Calculated properties

Li2AgNaS2 [P-4m2] by PBE => energy of mixing from NaLiS and AgLiS in the F-43m structure 3.276 meV/atom